Simulation summary

1. NH2(a) → NH(a) + H(a) on the Mo(321) facet: rev-vdW-DF2 N-H distance in the transition state (breaking bond) 1.34 Å, magnitude of the transition state's imaginary frequency (rigid slab) 1171 cm-1, net Bader charge on the adsorbate in the transition state -0.83 e, zero-point correction to the forward barrier -0.18 eV
2. baddeleyite (ZrO2), O_i, charge -1, spin 1/2, about C1 symmetry, nucleus: O with 3 Zr at 2.06 to 2.12 Å, 4.46 Å from the atom with the most spin: HSE06 hybrid DFT (remark: this charge is never the stable one) principal ¹⁷O hyperfine value (smallest in size) -2.01 MHz, principal ¹⁷O hyperfine value (middle in size) -2.17 MHz, principal ¹⁷O hyperfine value (largest in size) -11.0 MHz, core-polarization part of the isotropic ¹⁷O hyperfine coupling 2.35 MHz